Crystal & System & Method & Remark & Initial-state Zn 1s core-level shift (CLS) from the mean Zn binding energy in the defect-free film [eV] & Zn 1s BE shift (initial state only, same atom, defective minus pristine) [eV] \\
\hline
low-density a-InGaZnO4 (ρ = 4.75 g/cm³) & Zn atom (with a share of the trapped electrons; neighbours O at 2.00, 2.00 and 2.40 Å; nearest metal In at 2.61 Å; 3.88 Å from the defect) at interstitial H (charge -1; as a hydroxyl; nearest metals Zn at 2.3 Å, Ga at 2.3 Å, In at 2.6 Å, In at 2.8 Å and In at 2.8 Å) & r²SCAN & not checked against measurements; a learned potential made the glass; it may ionize in a larger cell; metals trap two of the electrons, and in HSE06 such forms are almost never as stable as charge +1; includes a lasting rearrangement of the glass; without the cell's charged background, about 0.2 eV higher per unit of positive charge; with the core hole its sign may differ & 0.66 & 0.54 \\